Simulation summary

Formula & System & Functional & Remark & Standard-state Gibbs free energy change (25 °C) [kJ/mol] \\
\hline
the aqueous conversion of [HfF2(OH)2(H2O)2] (octahedral, singlet) to [HfF2(OH)2(H2O)4] (dodecahedral, singlet) & balanced by liquid water & ωB97M-V/SMD//B3LYP-D4 with 12 explicit outer waters and a learned potential's vibrations & not checked against measurements; unsure by about 10 kJ/mol & 26.0 \\
aqueous conversion of [Zn(C2H2O2S)(H2O)4] (octahedral, singlet, ligand bound by 1 carboxyl O and 1 thiol S) to [Zn(C2H2O2S)(H2O)3] (trigonal bipyramidal, singlet, ligand bound by 1 carboxyl O and 1 thiol S) & balanced by liquid water; ligand, in any protonation state: thioglycolate & PBE0-D3(BJ)/SMD//B3LYP-D4 with no outer waters & not checked against measurements & -13.4 \\
aqueous conversion of [In(C2H4NO2)(H2O)4]²⁺ (octahedral, singlet, ligand bound by 1 amine N and 1 carboxyl O) to [In(C2H4NO2)(H2O)5]²⁺ (capped trigonal prismatic, singlet, ligand bound by 1 amine N and 1 carboxyl O) & balanced by liquid water; ligand, in any protonation state: glycinate & LC-ωPBE-D3(BJ)/SMD//B3LYP-D4 with no outer waters & not checked against measurements & 24.0 \\
aqueous conversion of [Cu(C2H7O7P2)(H2O)4]⁺ (octahedral, doublet, ligand bound by 1 alcohol OH and 1 phosphoryl O, protonated at coordinated alcohol O and phosphoryl O ×3) to [Cu(C2H7O7P2)(H2O)4]⁺ (square pyramidal, doublet, ligand bound by 1 phosphoryl O, protonated at alcohol O and phosphoryl O ×3) & ligand, in any protonation state: 1-hydroxyethane-1,1-diphosphonate & PBE0-D3(BJ)/SMD//B3LYP-D4 with no outer waters & not checked against measurements & 10.2 \\
aqueous conversion of [Si(C4H4O5)(OH)3]⁻ (trigonal bipyramidal, singlet, ligand bound by 1 alcohol O and 1 carboxyl O, protonated at carboxyl O) to [Si(C4H3O5)(OH)2]⁻ (square pyramidal, singlet, ligand bound by 1 alcohol O and 2 carboxyl O) & balanced by liquid water; ligand, in any protonation state: L-malate & ωB97M-V/SMD//B3LYP-D4 with no outer waters & not checked against measurements & 19.7 \\
the aqueous conversion of [Mg(C5H7O2)(H2O)4]⁺ (octahedral, singlet, ligand bound by 2 carbonyl O) to [Mg(C5H7O2)(H2O)3]⁺ (trigonal bipyramidal, singlet, ligand bound by 2 carbonyl O) & balanced by liquid water; ligand, in any protonation state: acetylacetonate & r²SCAN-D4/SMD//B3LYP-D4 with no outer waters & not checked against measurements & 13.4 \\
aqueous conversion of [In(C2H3O3)(H2O)4]²⁺ (octahedral, singlet, ligand bound by 1 alcohol OH and 1 carboxyl O, protonated at coordinated alcohol O) to [In(C2H3O3)(H2O)5]²⁺ (octahedral, singlet, ligand bound by 1 carboxyl O, protonated at alcohol O) & balanced by liquid water; ligand, in any protonation state: glycolate & ωB97M-V/SMD//B3LYP-D4 with 12 explicit outer waters and a learned potential's vibrations & not checked against measurements; unsure by about 10 kJ/mol & 7.0 \\
aqueous conversion of [MoO2(C2H4NO2)(C2H5NO2)(OH)] (distorted octahedral, singlet, ligand bound by 1 amine N and 2 carboxyl O, protonated at amine N) to [MoO2(C2H5NO2)2(OH)2] (octahedral, singlet, ligand bound by 2 carboxyl O, protonated at amine N ×2) & balanced by liquid water; ligand, in any protonation state: glycinate & r²SCAN-D4/SMD//B3LYP-D4 with no outer waters & not checked against measurements & 27.0 \\
the aqueous conversion of [Hg(C5H7O2)(H2O)]⁺ (linear, singlet, ligand bound by 1 C) to [Hg(C5H7O2)(H2O)3]⁺ (seesaw, singlet, ligand bound by 1 C) & balanced by liquid water; ligand, in any protonation state: acetylacetonate & LC-ωPBE-D3(BJ)/SMD//B3LYP-D4 with no outer waters & not checked against measurements & 9.1 \\
the aqueous conversion of [Co(NH3)4(H2O)2]²⁺ (octahedral, quartet) to [Co(NH3)4(H2O)2]²⁺ (octahedral, doublet) & - & LC-ωPBE-D3(BJ)/SMD//B3LYP-D4 with no outer waters & not checked against measurements & 14.8 \\
aqueous conversion of [MoO3(C2H3O2)2(H2O)]²⁻ (distorted octahedral, singlet, ligand bound by 2 carboxyl O) to [MoO3(C2H3O2)2]²⁻ (octahedral, singlet, ligand bound by 3 carboxyl O) & balanced by liquid water; ligand, in any protonation state: acetate & PBE0-D3(BJ)/SMD//B3LYP-D4 with no outer waters & not checked against measurements & -2.5 \\
the aqueous conversion of [Al(OH)3(H2O)2] (trigonal bipyramidal, singlet) to [Al(OH)3(H2O)] (tetrahedral, singlet) & balanced by liquid water & ωB97M-V/SMD//B3LYP-D4 with 12 explicit outer waters and a learned potential's vibrations & not checked against measurements; unsure by about 10 kJ/mol & 6.0 \\
aqueous conversion of [Ta(C3H2O4)(C3H3O4)(OH)2(H2O)] (distorted octahedral, singlet, ligand bound by 3 carboxyl O, protonated at carboxyl O) to [Ta(C3H2O4)2(OH)(H2O)] (octahedral, singlet, ligand bound by 4 carboxyl O) & balanced by liquid water; ligand, in any protonation state: malonate & r²SCAN-D4/SMD//B3LYP-D4 with no outer waters & not checked against measurements & 0.4 \\
aqueous conversion of [Hg(NH3)(H2O)5]²⁺ (distorted octahedral, singlet) to [Hg(NH3)(H2O)]²⁺ (linear, singlet) & mass-balanced with liquid-phase water & LC-ωPBE-D3(BJ)/SMD//B3LYP-D4 with no outer waters & not checked against measurements & -2.4 \\
the aqueous conversion of [Fe(CN)3(H2O)3]⁻ (octahedral, quintet, ligand bound by 3 C) to [Fe(CN)3(H2O)3]⁻ (octahedral, singlet, ligand bound by 3 C) & ligand, in any protonation state: cyanide & r²SCAN-D4/SMD//B3LYP-D4 with no outer waters & not checked against measurements; a species may have a lower form & -47.9 \\
aqueous conversion of [Sn(NH3)2(OH)(H2O)]⁺ (distorted seesaw, singlet) to [Sn(NH3)2(OH)]⁺ (trigonal pyramidal, singlet) & mass-balanced with liquid-phase water & r²SCAN-D4/SMD//B3LYP-D4 with no outer waters & not checked against measurements & -6.6 \\